Simulation summary

KLaZrTiO6 (space group F-43m) by GW (G0W0@r²SCAN) → calculated band-gap energy 3.87 eV
Hf6TlGaN (space group F-43m) by HSE → calculated band-gap energy 0.00 eV
Zn5HgO6 (space group C2/m, #12) by HSE → calculated band-gap energy 1.08 eV
Hg3Zn2S5 (space group R3m), +1% biaxial strain in the (11-20) plane by optPBE-vdW → calculated band-gap energy 0.00 eV
In2GaBP4 (space group P1, #1) by MN12-SX → calculated band-gap energy 1.13 eV
ordered AlSb0.5P0.5 (space group I-42d, #122), at 2 GPa by DD-PBE0 → calculated band-gap energy 1.22 eV
V3NP (space group I4/mcm, #140), on the lattice of Cr3NP by HSE → calculated band-gap energy 0.00 eV [measured: unstrained V3NP (filled Re3B type, Cmcm): band gap = 0 eV (a metal, no gap)]
Ti2Ru8Zn3InGa2 (space group I4/mmm) by r²SCAN+rVV10 → calculated band-gap energy 0.00 eV
TiGeSe4O12 (space group P-1, #2) by HSE → calculated band-gap energy 4.45 eV
CsMg3ZnPAs2 (space group Pmm2, #25) by sX-LDA → calculated band-gap energy 1.43 eV
Zr5CdPb3 (space group P63/mcm, #193) by HSEsol → calculated band-gap energy 0.00 eV
hollandite-type MnO2 by HSE (remark: not the ground state) → calculated band-gap energy 2.92 eV [measured: band gap = 1.3 eV (α)]
ZrPd7 (space group Fm-3m, #225), at 3 GPa by optPBE-vdW → calculated band-gap energy 0.00 eV
AgSnGaF6 (space group P3, #143), on the lattice of InSnGaF6 by vdW-DF3-opt1 → calculated band-gap energy 3.14 eV
Au9CuAg2 (space group Cmmm, #65), at 4 GPa by HSE → calculated band-gap energy 0.00 eV
Sc3Pd2Zn3Ga (space group P-6, #174) by PBEsol+D3(BJ)-ATM → calculated band-gap energy 0.00 eV